At the PW6B95-D3(BJ) on a saddle from the learned potential OrbMol-v2 level, the reaction of Nb(OH)3Cl2 with H2O to form Nb(OH)4Cl and HCl in the gas phase (remark: not checked against measurements; DFT didn't confirm this saddle) shows a saddle-point electronic energy relative to the reactant asymptote on the singlet PES (step 2 of 2) of 2.8 kJ mol⁻¹.
According to r2SCAN-D4 on a saddle from the learned potential OrbMol-v2, the gas-phase abstraction Ni(EtCp)2 + OH → Ni(cyclo[C(CH2CH2)CHCHCHCH])(EtCp) + H2O (remark: not checked against measurements; DFT didn't confirm this saddle) has a saddle-point electronic energy relative to the reactant asymptote on the doublet potential energy surface of -11.3 kJ mol⁻¹.
At the PBE0-D3(BJ) on a saddle from the learned potential OrbMol-v2 level, the gas-phase ligand-exchange reaction Ti(CH$_{3}$)$_{3}$Cl + Al(CH$_{3}$)$_{3}$ → Ti(CH$_{3}$)$_{4}$ + Al(CH$_{3}$)$_{2}$Cl (remark: not checked against measurements; DFT didn't confirm this saddle) shows an electronic energy of the singlet transition state relative to the separated reactants of -43.7 kJ mol⁻¹.
According to r2SCAN-D4 on a saddle from the learned potential OrbMol-v2, the vapor-phase oxidative addition (OA) step CoCl$_{2}$ + SiH$_{2}$Cl$_{2}$ → CoH(SiHCl$_{2}$)Cl$_{2}$ (remark: not checked against measurements; DFT didn't confirm this saddle) has a transition-state electronic energy relative to the separated reactants (quartet path) of 171.4 kJ/mol.